Relaxed structures from a DFT study of ScI3 adsorbed on Al/Sc-terminated Al3Sc(111) precovered with 10.3 Sc per nm²

They can include metastable forms and reference structures, such as a clean host or a free molecule. Learned potentials proposed many of the starting structures, and made any amorphous part.

A slab (Al48I3Sc29, net moment 0.5 μB), relaxed in rev-vdW-DF2 with the first 32 atoms held:
80
Lattice="11.5808 0 0 -5.7904 10.0292 0 0 0 27.5" pbc="T T F"
Sc 0 0 6
Al 2.895 0 6
Sc 5.79 0 6
Al 8.686 0 6
Al -1.448 2.507 6
Al 1.448 2.507 6
Al 4.343 2.507 6
Al 7.238 2.507 6
Sc -2.895 5.015 6
Al 0 5.015 6
Sc 2.895 5.015 6
Al 5.79 5.015 6
Al -4.343 7.522 6
Al -1.448 7.522 6
Al 1.448 7.522 6
Al 4.343 7.522 6
Al 1.448 0.836 8.364
Al 4.343 0.836 8.364
Al 7.238 0.836 8.364
Al 10.133 0.836 8.364
Sc 0 3.343 8.364
Al 2.895 3.343 8.364
Sc 5.79 3.343 8.364
Al 8.686 3.343 8.364
Al -1.448 5.85 8.364
Al 1.448 5.85 8.364
Al 4.343 5.85 8.364
Al 7.238 5.85 8.364
Sc -2.895 8.358 8.364
Al 0 8.358 8.364
Sc 2.895 8.358 8.364
Al 5.79 8.358 8.364
Sc 2.887 1.674 10.731
Sc 8.683 1.672 10.73
Al -1.466 4.178 10.748
Al 1.453 4.179 10.749
Al -2.908 6.677 10.75
Sc -0.005 6.685 10.74
Al 2.9 6.682 10.742
Sc 5.79 6.695 10.743
Al -1.446 9.207 10.741
Al 1.438 9.21 10.744
Al -0.005 1.678 10.751
Al 5.787 1.674 10.765
Al 4.337 4.184 10.756
Al 7.239 4.182 10.764
Al -4.347 9.196 10.752
Al 4.336 9.198 10.751
Al -0.012 4.912 13.032
Al -1.539 7.569 13.005
Al 1.528 7.585 13.005
Sc 11.569 0.007 13.109
Al -1.409 2.529 13.103
Al 1.399 2.528 13.104
Al 4.379 2.536 13.088
Al 7.196 2.522 13.102
Al 5.78 4.95 13.072
Al -4.316 7.567 13.142
Al 4.288 7.572 13.081
Al -2.918 9.986 13.091
Al 2.889 9.995 13.117
Sc 2.886 5.035 13.171
Sc 8.671 5.028 13.191
Sc -0.022 10.021 13.173
Sc 0.017 6.702 15.168
Sc 2.924 1.678 15.422
Sc 5.694 6.617 15.381
Sc 8.704 1.702 15.452
Sc 5.791 3.345 15.463
Sc 0.001 3.385 15.51
Sc 2.818 8.302 15.494
Sc -2.74 8.369 15.467
Sc -5.722 9.976 16.098
Sc -2.611 5.192 16.235
Sc 2.677 5.096 16.301
Sc 0.06 9.85 16.294
I 7.121 7.588 17.782
Sc 0.139 6.806 17.963
I 2.248 5.269 19.147
I -0.241 9.394 19.128

A slab (Al48I3Sc29, net moment 0.4 μB), relaxed in rev-vdW-DF2 with the first 32 atoms held:
80
Lattice="11.5808 0 0 -5.7904 10.0292 0 0 0 27.5" pbc="T T F"
Sc 0 0 6
Al 2.895 0 6
Sc 5.79 0 6
Al 8.686 0 6
Al -1.448 2.507 6
Al 1.448 2.507 6
Al 4.343 2.507 6
Al 7.238 2.507 6
Sc -2.895 5.015 6
Al 0 5.015 6
Sc 2.895 5.015 6
Al 5.79 5.015 6
Al -4.343 7.522 6
Al -1.448 7.522 6
Al 1.448 7.522 6
Al 4.343 7.522 6
Al 1.448 0.836 8.364
Al 4.343 0.836 8.364
Al 7.238 0.836 8.364
Al 10.133 0.836 8.364
Sc 0 3.343 8.364
Al 2.895 3.343 8.364
Sc 5.79 3.343 8.364
Al 8.686 3.343 8.364
Al -1.448 5.85 8.364
Al 1.448 5.85 8.364
Al 4.343 5.85 8.364
Al 7.238 5.85 8.364
Sc -2.895 8.358 8.364
Al 0 8.358 8.364
Sc 2.895 8.358 8.364
Al 5.79 8.358 8.364
Al -0.004 1.684 10.741
Sc 2.888 1.672 10.733
Sc 8.685 1.672 10.732
Al -1.465 4.18 10.745
Al 1.453 4.18 10.748
Al -2.905 6.681 10.749
Sc -0.005 6.689 10.749
Al 2.897 6.681 10.748
Sc 5.787 6.692 10.733
Al -4.34 9.192 10.739
Al -1.448 9.205 10.749
Al 1.438 9.207 10.745
Al 4.33 9.191 10.741
Al 5.787 1.672 10.766
Al 4.336 4.183 10.762
Al 7.236 4.182 10.766
Sc 11.572 0.005 13.049
Al -0.01 4.913 13.03
Al -1.543 7.577 13.032
Al 1.531 7.582 13.03
Al -1.409 2.522 13.111
Al 1.397 2.52 13.107
Al 4.378 2.537 13.095
Al 7.192 2.534 13.095
Al 5.782 4.97 13.095
Al -4.318 7.563 13.108
Al 4.307 7.559 13.107
Al -2.918 9.988 13.108
Al 2.902 9.989 13.111
Sc 5.779 0 13.173
Sc -2.901 5.024 13.173
Sc 2.879 5.024 13.17
Sc 0.001 6.686 15.195
Sc 2.916 1.682 15.437
Sc 8.664 1.685 15.442
Sc 5.792 6.664 15.437
Sc 5.787 3.345 15.475
Sc 0.002 3.409 15.509
Sc -2.842 8.328 15.508
Sc 2.84 8.324 15.509
Sc 11.575 0.004 15.989
Sc -2.657 5.146 16.317
Sc 2.677 5.141 16.313
Sc 0.006 9.759 16.317
Sc 0.012 6.681 18.082
I -2.303 5.349 19.142
I 2.328 5.345 19.138
I 0.007 9.353 19.141

A slab (Al48I3Sc29, net moment 0.5 μB), relaxed in rev-vdW-DF2 with the first 32 atoms held:
80
Lattice="11.5808 0 0 -5.7904 10.0292 0 0 0 27.5" pbc="T T F"
Sc 0 0 6
Al 2.895 0 6
Sc 5.79 0 6
Al 8.686 0 6
Al -1.448 2.507 6
Al 1.448 2.507 6
Al 4.343 2.507 6
Al 7.238 2.507 6
Sc -2.895 5.015 6
Al 0 5.015 6
Sc 2.895 5.015 6
Al 5.79 5.015 6
Al -4.343 7.522 6
Al -1.448 7.522 6
Al 1.448 7.522 6
Al 4.343 7.522 6
Al 1.448 0.836 8.364
Al 4.343 0.836 8.364
Al 7.238 0.836 8.364
Al 10.133 0.836 8.364
Sc 0 3.343 8.364
Al 2.895 3.343 8.364
Sc 5.79 3.343 8.364
Al 8.686 3.343 8.364
Al -1.448 5.85 8.364
Al 1.448 5.85 8.364
Al 4.343 5.85 8.364
Al 7.238 5.85 8.364
Sc -2.895 8.358 8.364
Al 0 8.358 8.364
Sc 2.895 8.358 8.364
Al 5.79 8.358 8.364
Sc 2.898 1.675 10.742
Sc 8.68 1.672 10.73
Al 4.321 4.179 10.747
Al 7.246 4.181 10.739
Al -2.892 6.683 10.744
Sc -0.005 6.69 10.732
Sc 5.781 6.691 10.741
Al -4.351 9.21 10.74
Al 1.444 9.195 10.748
Al -0.003 1.673 10.761
Al 5.787 1.675 10.753
Al -1.453 4.183 10.761
Al 1.446 4.184 10.764
Al 2.882 6.681 10.755
Al -1.451 9.194 10.751
Al 4.341 9.205 10.751
Al 5.776 4.917 13.005
Al -4.259 7.579 13.005
Al 4.247 7.573 13.034
Sc 5.781 0.008 13.111
Al -1.415 2.542 13.088
Al 1.383 2.542 13.072
Al 4.385 2.524 13.143
Al 7.191 2.522 13.09
Al -0.021 4.979 13.102
Al -1.482 7.547 13.114
Al 1.477 7.559 13.103
Al -2.887 9.966 13.084
Al 2.88 9.983 13.104
Sc 0.001 0.002 13.177
Sc 2.886 5.013 13.192
Sc 8.655 5.024 13.162
Sc 5.818 6.686 15.168
Sc 2.784 1.622 15.385
Sc 8.709 1.677 15.423
Sc 0.004 3.342 15.464
Sc 5.882 3.47 15.47
Sc 0.037 6.686 15.452
Sc -2.978 8.311 15.494
Sc 2.927 8.335 15.51
Sc 5.781 0.076 16.101
Sc 3.195 5.162 16.235
Sc 8.586 5.126 16.278
Sc 5.764 9.768 16.309
I 4.335 2.375 17.782
Sc 5.997 6.715 17.962
I 8.035 5.064 19.113
I 5.733 9.309 19.155

A slab (Al48I3Sc29), relaxed in rev-vdW-DF2 with the first 32 atoms held:
80
Lattice="11.5808 0 0 -5.7904 10.0292 0 0 0 27.5" pbc="T T F"
Sc 0 0 6
Al 2.895 0 6
Sc 5.79 0 6
Al 8.686 0 6
Al -1.448 2.507 6
Al 1.448 2.507 6
Al 4.343 2.507 6
Al 7.238 2.507 6
Sc -2.895 5.015 6
Al 0 5.015 6
Sc 2.895 5.015 6
Al 5.79 5.015 6
Al -4.343 7.522 6
Al -1.448 7.522 6
Al 1.448 7.522 6
Al 4.343 7.522 6
Al 1.448 0.836 8.364
Al 4.343 0.836 8.364
Al 7.238 0.836 8.364
Al 10.133 0.836 8.364
Sc 0 3.343 8.364
Al 2.895 3.343 8.364
Sc 5.79 3.343 8.364
Al 8.686 3.343 8.364
Al -1.448 5.85 8.364
Al 1.448 5.85 8.364
Al 4.343 5.85 8.364
Al 7.238 5.85 8.364
Sc -2.895 8.358 8.364
Al 0 8.358 8.364
Sc 2.895 8.358 8.364
Al 5.79 8.358 8.364
Sc 2.889 1.673 10.738
Al 5.786 1.675 10.747
Sc 8.682 1.677 10.728
Al -1.449 4.181 10.747
Al -2.895 6.69 10.746
Sc -0.004 6.691 10.743
Al 2.886 6.674 10.745
Sc 5.792 6.68 10.739
Al -4.348 9.197 10.744
Al 4.345 9.2 10.734
Al -0.004 1.675 10.757
Al 1.448 4.183 10.759
Al 4.333 4.185 10.755
Al 7.232 4.178 10.755
Al -1.455 9.196 10.755
Al 1.438 9.197 10.75
Al 4.279 7.558 13.003
Sc 5.771 0.022 13.123
Al -1.419 2.535 13.102
Al 1.397 2.529 13.111
Al 4.385 2.546 13.072
Al 7.204 2.535 13.096
Sc -2.899 5.029 13.12
Al -0.014 4.956 13.073
Al 5.788 4.955 13.13
Al -4.29 7.562 13.071
Al -1.499 7.561 13.101
Al 1.467 7.564 13.13
Al -2.909 9.977 13.101
Al 2.877 9.991 13.073
Sc 5.77 10.022 13.127
Sc 2.882 5.032 13.173
Sc 5.73 6.799 15.348
Sc 2.943 1.67 15.418
Sc -0.069 6.604 15.42
Sc 3.026 8.355 15.402
Sc 8.699 1.641 15.458
Sc 5.774 3.23 15.472
Sc -0.009 3.376 15.481
Sc -2.916 8.35 15.505
Sc 8.615 5.005 16.102
Sc 0.076 9.931 16.107
Sc 2.977 5.093 16.214
Sc 5.797 10.005 16.212
I 5.573 5.026 17.921
I 1.603 7.289 17.923
Sc 4.521 7.782 18.034
I -5.726 10.017 19.151

A slab (Al48I3Sc29), relaxed in rev-vdW-DF2 with the first 32 atoms held:
80
Lattice="11.5808 0 0 -5.7904 10.0292 0 0 0 27.5" pbc="T T F"
Sc 0 0 6
Al 2.895 0 6
Sc 5.79 0 6
Al 8.686 0 6
Al -1.448 2.507 6
Al 1.448 2.507 6
Al 4.343 2.507 6
Al 7.238 2.507 6
Sc -2.895 5.015 6
Al 0 5.015 6
Sc 2.895 5.015 6
Al 5.79 5.015 6
Al -4.343 7.522 6
Al -1.448 7.522 6
Al 1.448 7.522 6
Al 4.343 7.522 6
Al 1.448 0.836 8.364
Al 4.343 0.836 8.364
Al 7.238 0.836 8.364
Al 10.133 0.836 8.364
Sc 0 3.343 8.364
Al 2.895 3.343 8.364
Sc 5.79 3.343 8.364
Al 8.686 3.343 8.364
Al -1.448 5.85 8.364
Al 1.448 5.85 8.364
Al 4.343 5.85 8.364
Al 7.238 5.85 8.364
Sc -2.895 8.358 8.364
Al 0 8.358 8.364
Sc 2.895 8.358 8.364
Al 5.79 8.358 8.364
Al -0.01 1.659 10.745
Sc 2.897 1.665 10.739
Al 5.791 1.675 10.746
Sc 8.682 1.677 10.743
Al 1.45 4.185 10.733
Al 4.338 4.182 10.744
Al -2.899 6.689 10.747
Sc -0.004 6.691 10.728
Sc 5.784 6.688 10.737
Al 1.446 9.196 10.747
Al -1.457 4.182 10.75
Al 7.23 4.181 10.755
Al 2.892 6.69 10.758
Al -4.353 9.199 10.755
Al -1.453 9.193 10.755
Al 4.343 9.198 10.759
Al 1.382 2.545 13.002
Sc 5.787 0.013 13.121
Al -1.428 2.549 13.13
Al 4.396 2.547 13.071
Al 7.186 2.547 13.101
Al -0.017 4.977 13.074
Sc 2.876 5.007 13.126
Al 5.777 4.963 13.101
Sc 8.667 5.035 13.124
Al -1.482 7.549 13.095
Al 1.478 7.549 13.102
Al 4.292 7.544 13.111
Al -4.301 7.559 13.072
Al -2.897 9.97 13.129
Al 2.882 9.971 13.074
Sc 11.568 0.018 13.174
Sc 2.833 1.784 15.345
Sc 8.616 1.592 15.42
Sc 0.13 3.34 15.403
Sc 5.837 6.687 15.418
Sc 5.769 3.337 15.506
Sc 0.013 6.659 15.457
Sc -2.912 8.246 15.47
Sc 2.884 8.393 15.481
Sc -2.82 4.922 16.108
Sc -0.078 10.027 16.105
Sc 0.082 0.078 16.215
Sc 2.9 4.989 16.213
I 2.682 0.01 17.919
I -1.29 2.27 17.926
Sc 1.628 2.764 18.032
I 2.957 4.999 19.152
